DFT results

Crystal  Case  Functional  Remark  Mean Born effective charge of Y [e]  Mean Born effective charge of Zr [e]  Mean Born effective charge of O [e]  Mean Born effective charge of Cl [e]
yttrium- and chlorine-doped tetragonal ZrO2 (space group P42/nmc) with Y on 3.12% of the cation sites and Cl on 1.56% of the anion sites  fully relaxed, single Zr31YO63Cl SQS  r²SCAN+rVV10  the tetragonal cell is distorted, and is tetragonal only on average; the cell is held, and may deform if free  4.01  5.40  -2.70  -1.22